{"compound": "amorphous In-Zn oxide (In:Zn = 1:3)", "system": "In atom (bonded to 6 O; 2.93 Å from the defect) at interstitial H (charge -1; as H on metal; nearest metals Zn at 1.6 Å, Zn at 1.7 Å, Zn at 2.7 Å, In at 2.9 Å and Zn at 3.2 Å)", "method": "HSE06 on r²SCAN geometries", "remark": "such values missed their lab check, which had only other elements; a learned potential made the glass; usually not the lowest form at this charge; includes a lasting rearrangement of the glass", "quadrupole coupling C_Q of ¹¹⁵In [MHz]": -274}
{"compound": "amorphous HfO₂ bearing 6.7 fluorine atoms per square nanometer", "system": "C atom (bonded to 2 H, C and Al; C-C 1.54 Å, C-Al 1.96 Å) of intact adsorbed AlEt3, surface coverage 0.84 nm⁻²", "method": "r²SCAN ΔSCF on r²SCAN+rVV10 geometries", "remark": "its lab check passed, but had no case like this; one small patch, and a learned potential made the glass; the surface is metastable, as it has a lower form", "core-level C 1s binding energy (from the vacuum level of the adsorbate-free surface, calibrated to one measured line) [eV]": 288.47}
{"compound": "rutile (titanium dioxide)", "system": "F atom occupying an O lattice site next to a F atom occupying an O lattice site, charge 0, spin 1, about C2 symmetry, nucleus: O with 3 Ti at 1.89 to 2.03 Å, 2.03 Å from the atom with the most spin, mean of 2 alike", "method": "HSE06", "net p spin on the atom (in its PAW sphere) [electrons]": -0.008}
{"compound": "amorphous GaZnO_x (Ga/Zn = 1/1)", "system": "O atom (bonded to 2 Ga and 1 Zn; 3.80 Å from the defect) at an O vacancy (charge 0; the missing O was bonded to 1 Ga and 2 Zn; nearest metals Ga at 1.4 Å, Zn at 1.5 Å, Zn at 1.8 Å, Ga at 3.3 Å and Ga at 3.4 Å)", "method": "LAK on r²SCAN geometries", "remark": "such values missed their lab check; a learned potential made the glass", "quadrupole coupling C_Q of ¹⁷O [MHz]": 5.70}
{"compound": "B diffusion in the W bulk", "method": "PBEsol", "remark": "the same calculation in r2SCAN missed its lab check", "energy of the substitutional B above the most stable state of B there [eV]": 0.40, "energy of the interstitial B above the most stable state of B there [eV]": 0.00}
{"compound": "ferroelectric o-phase (Pca21) Hf₀.₅Zr₀.₅O₂ (001) layer between two grounded O-terminated IrO₂ (100) contacts", "system": "8 cation planes thick, ordered alloy, rutile IrO2 strained to fit the film, abrupt single-domain model, polarization counted from cubic fluorite, with 1 O added for each outermost cation at its top interface, at the bottom electrode", "method": "TASK on r²SCAN+rVV10 geometries", "remark": "the same calculation in r2SCAN+rVV10 missed its lab check; carriers spilled into the film in r2SCAN+rVV10, so barriers and fields reflect a pinned band edge, not the interface; includes any change in the interface's bonding", "change in the electron barrier on polarization switching (pointing away from the electrode minus toward it) [eV]": 2.07}
{"compound": "amorphous Al₂O₃ bearing 7.2 fluorine atoms per square nanometer", "system": "surface Al atom (bonded to F and 4 O, and to Cl of the adsorbate; 1.9 Å below the adsorbate-free surface's top heavy atom) beside intact adsorbed Cl2, surface coverage 0.90 nm⁻²", "method": "r²SCAN ΔSCF on r²SCAN+rVV10 geometries", "remark": "its lab check passed, but had no case like this; one small patch, and a learned potential made the glass; the surface is metastable, as it has a lower form", "core-level Al 2p3/2 binding-energy shift (relative to the substrate's own line) [eV]": 0.76, "initial-state part of the Al 2p3/2 shift (relative to the substrate's own line) [eV]": 0.67, "final-state (screening) part of the Al 2p3/2 shift (relative to the substrate's own line) [eV]": 0.09}
{"compound": "gaseous Cr(CO)5(NH3)", "system": "name: amminepentacarbonylchromium", "method": "ωB97M-V without VV10//ωB97X-D3(BJ)", "dipole moment [D]": 5.72}
{"compound": "β-Ga2O3", "space_group": "C2/m", "system": "Li on Ga's site next to N on O's site, charge +2, at a 3-fold site of O and a 4-fold site of Ga, C1 symmetry, local vibrational mode: the 3rd highest of 3", "method": "PBEsol at r²SCAN's lattice", "remark": "its lab check passed, but had no case like this; may lie within the host's longitudinal optical band", "harmonic wavenumber (80-site cell, one k-point) [cm-1]": 804}
{"compound": "reaction Al(Me-amd)Cl* → Al(Me-amd)* + Cl* on Al/Cu-terminated θ-CuAl2(101)", "system": "Me-amd: N,N'-dimethylacetamidinate", "method": "rev-vdW-DF2", "Al-Cl distance in the transition state (breaking bond) [Å]": 3.09, "magnitude of the transition state's imaginary frequency (rigid slab) [cm-1]": 59, "net Bader charge on the adsorbate in the transition state [e]": 0.16, "zero-point correction to the forward barrier [eV]": -0.02}
{"compound": "amorphous multicomponent oxide with In, Ga and Zn cations in a mole ratio of 1:4:1", "system": "Ga atom (bonded to 4 O; 3.79 Å from the defect) at an O vacancy (charge 0; the missing O was bonded to 1 Ga and 2 Zn; nearest metals Zn at 1.5 Å, Ga at 1.7 Å, Zn at 1.9 Å, Ga at 3.2 Å and In at 3.6 Å)", "method": "HSE06 on r²SCAN geometries", "remark": "such values missed their lab check; a learned potential made the glass; includes a lasting rearrangement of the glass", "quadrupole coupling C_Q of ⁷¹Ga [MHz]": 10.4}
{"compound": "ferroelectric o-phase (Pca21) Hf₀.₅Zr₀.₅O₂ (001) layer between two grounded Ti-terminated TiN (111) contacts", "system": "8 cation planes thick, ordered alloy, rock-salt TiN strained to fit the film, abrupt single-domain model, polarization counted from cubic fluorite, polarized from bottom to top, with one added O atom in the bottom electrode, one per 79 Å², neutral cell, planes counted from the interface that the polarization points away from", "method": "r²SCAN+rVV10", "remark": "not checked against measurements; an electrode reconstructed; the defect may be spread over several sites; the film became distorted at an interface", "density of states at the Fermi level in cation plane 7 [per eV per cation]": 0.059, "density of states at the Fermi level in cation plane 8 [per eV per cation]": 0.34}
{"compound": "Ru₂Si", "space_group": "Pnma, orthorhombic", "system": "off-center substitutional N at the Si site", "method": "r²SCAN + defect scattering theory", "remark": "not checked against measurements", "residual resistivity in the dilute limit (averaged over directions) [μΩ cm per at.%]": 28.3, "residual resistivity in the dilute limit (along a) [μΩ cm per at.%]": 36.1, "residual resistivity in the dilute limit (along b) [μΩ cm per at.%]": 16.1, "residual resistivity in the dilute limit (along c) [μΩ cm per at.%]": 32.9}
{"compound": "one N2 molecule on free-standing monolayer 1H-MoS2 with a vacancy of one Mo and three of its S neighbours (cut from the upper face)", "method": "HSE06-D3(BJ) on r²SCAN+rVV10 geometries", "remark": "r2SCAN+rVV10 missed its lab check on the few such cases measured; the defect has reconstructed, with an atom moved to another site; one such state, which may not be the lowest", "energy relative to the free gas (chemisorbed) [eV]": -0.065}
{"compound": "clean (111) surface of copper", "system": "surface Cu atom (bonded to 9 Cu, and to Si of the adsorbate; 0.1 Å above the adsorbate-free surface's top heavy atom; one of 3 alike) beside the adsorbed product of the step SiHMe3 → SiMe3* + H*, surface coverage 1.14 nm⁻²", "method": "PBEsol ΔSCF on r²SCAN+rVV10 geometries", "remark": "its lab check passed, but had no case like this; the product may have lower forms", "core-level Cu 2p3/2 binding energy (from the Fermi level, calibrated to one measured line) [eV]": 932.73, "core-level Cu 2p3/2 binding-energy shift (relative to the substrate's own line) [eV]": -0.08}
{"compound": "regular Si-O bond near the interface of SiO₂ on the polar faces of Al₀.₂₅Ga₀.₇₅N", "system": "1.4 Å into the amorphous SiO2 from interface 2, the N face, (000-1), of Al0.25Ga0.75N against SiO2, total charge 0, reaction: Si-O + H2 → Si-H + H-O", "method": "RPBE", "remark": "one path at one site in one model; the bonds that change differ from those named; the products have a lower arrangement; not checked against measurements", "energy of the final state relative to the neutral site alone and H2 in the gas [eV]": 1.94}